Computed values

PrRh2P2 (P4/nmm), (100) surface; RPBE; Ead of H using RPBE: -0.36 eV; RPBE adsorption energy of CH3: 0.67 eV; energy of adsorption of H minus that of CH3 using the Hammer–Hansen–Nørskov revised PBE (RPBE) functional: -1.04 eV
monoclinic AuGaPt2(001) slab (P2/m); r²SCAN; E_vac − EF: 5.22 eV
orthorhombic Cl16F16K7LiSc8 (Fmm2), NM calculation; r²SCAN; computed E_gap: 4.80 eV
tetragonal BaF10Pb3Zn (I4mm); r²SCAN; computed E_gap: 4.17 eV